Within MACE-MPA-0 (machine-learned potential), Z phase (TaCrN) (-1.5% (001) biaxial strain) is found to have a lowest optical phonon at the zone centre (negative if imaginary) of 82.02 cm⁻¹.
Within HSE06+D3, TeAsCl (P63mc) (+2.4% uniaxial strain along [1-100]) is found to have a lowest optical phonon at the zone centre (negative if imaginary) of 19.19 cm⁻¹.
Within DFT (PBEsol), epsilon-FeSi (P213) (+3% biaxial strain in the (001) plane) is found to have a lowest optical phonon at the zone centre (negative if imaginary) of 192.8 cm⁻¹.
Within DFT (r2SCAN), ordered AgTe₀.₂₅S₁.₇₅ (P1) ((001) biaxial strain, ε∥ = +3.6%, ε⊥ = 0) is found to have a lowest optical phonon at the zone centre (negative if imaginary) of 22.51 cm⁻¹, a mean electronic relative permittivity of 6.623 and a long-wavelength refractive index (mean over directions) of 2.574.
RuCoNiAl3 (P4mm) (-1% biaxial strain in the (110) plane) was studied in hybrid DFT (HSE06), where its lowest optical phonon at the zone centre (negative if imaginary) equals 137.8 cm⁻¹.
PbCdSSe (P3m1) was studied in PET-OMat-S (machine-learned potential), where its lowest optical phonon at the zone centre (negative if imaginary) equals 38.07 cm⁻¹, its mean lattice thermal conductivity at 300 K equals 2.040 W/(m K), its lattice thermal conductivity across the c axis at 300 K equals 2.325 W/(m K), its lattice thermal conductivity along the c axis at 300 K equals 1.471 W/(m K) and its mean lattice thermal conductivity at 300 K with a single isotope of each element equals 2.054 W/(m K).
ordered Zr₀.₅Ti₀.₅WN (Amm2) was studied in DFT (PBEsol), where its lowest optical phonon at the zone centre (negative if imaginary) equals -50.53 cm⁻¹.
Within r2SCAN+D3(BJ), ordered Hf₀.₅Ti₀.₅Se₂ (P2/m) (-1% (100) biaxial strain) is found to have a lowest optical phonon at the zone centre (negative if imaginary) of -51.88 cm⁻¹.
Within DFT (PBEsol), Cd₅ZnS₄Se₂ (P3m1) is found to have a lowest optical phonon at the zone centre (negative if imaginary) of 23.74 cm⁻¹.
Within DFT (PBEsol), Al₂NP (Pmc2₁) (at a pressure of 12 GPa) is found to have a lowest optical phonon at the zone centre (negative if imaginary) of 107.9 cm⁻¹, a mean lattice thermal conductivity at 300 K of 45.77 W/(m K) and a mean lattice thermal conductivity at 300 K with a single isotope of each element of 45.77 W/(m K).
Within DFT (PBEsol), ordered Hg₀.₅Zn₀.₅S₀.₅Se₀.₅ (P6₃mc) is found to have a lowest optical phonon at the zone centre (negative if imaginary) of 23.44 cm⁻¹.
Within DFT (PBEsol), Zr₄MoAl₃ (I4/mmm) (remark: doubtful: it relaxed to a cell whose proportions differ from the given one's by over 8%) is found to have a lowest optical phonon at the zone centre (negative if imaginary) of 127.6 cm⁻¹, a resistivity from phonons at 300 K (in the basal plane) of 38.38 μΩ cm, a resistivity from phonons at 300 K (along c) of 116.0 μΩ cm, an electron-phonon coupling constant λ of 0.528 and an electrons' mean free path at 300 K of 3.742 nm.